{"compound": "the second intermediate in the aqueous cleavage of the Ti-O bond of Ti(OSiH3)2(OH)-OSiH3 (a cluster model of a silicate of Ti) by F⁻", "system": "3 further explicit waters, etchant at 1 mol/L, a path on which the metal first binds the new group; at this point: with the bond whole and a new group other than water on the metal", "method": "ωB97M-V/SMD//B3LYP-D4", "Ti-O Wiberg bond order (bond to the leaving group)": 0.24, "intrinsic atomic orbital charge on the central Ti [e]": 1.41, "intrinsic atomic orbital charge on the leaving O [e]": -0.86, "Ti-F Wiberg bond order (new bond)": 0.64}
{"compound": "aqueous Ti–O cleavage intermediate of Ti(OH)3-OTi(OH)3 (cluster model for TiO2) with F⁻ as the attacking species", "system": "no further explicit waters, etchant at 1 mol/L, a path on which the metal first binds the new group; at this point: with the bond whole and a new group other than water on the metal", "method": "ωB97M-V/SMD//B3LYP-D4", "Ti-O Wiberg bond order (bond to the leaving group)": 0.74, "intrinsic atomic orbital charge on the central Ti [e]": 1.46, "intrinsic atomic orbital charge on the leaving O [e]": -0.79, "Ti-F Wiberg bond order (new bond)": 0.66}
{"compound": "aqueous-phase TS2 for Ti-O bond dissociation of the Ti silicate cluster TiF3-OSi(OH)3 by HCl", "system": "3 further explicit waters, etchant at 1 mol/L, its parts already together, a path on which the metal first binds the new group; at this point: H transfer", "method": "ωB97M-V/SMD//B3LYP-D4", "Ti-O Wiberg bond order (bond to the leaving group)": 0.46, "intrinsic atomic orbital charge on the central Ti [e]": 1.55, "intrinsic atomic orbital charge on the leaving O [e]": -0.92}
{"compound": "second intermediate in the aqueous cleavage of the Ti-O bond of TiF3-OSi(OH)3 (a cluster model of a silicate of Ti) by HF with H3O⁺", "system": "3 further explicit waters, etchant at 1 mol/L, its parts already together, a path on which the metal first binds the new group; at this point: with the bond whole and a new group other than water on the metal", "method": "ωB97M-V/SMD//B3LYP-D4", "Ti-O Wiberg bond order (bond to the leaving group)": 0.23, "intrinsic atomic orbital charge on the central Ti [e]": 1.66, "intrinsic atomic orbital charge on the leaving O [e]": -0.87}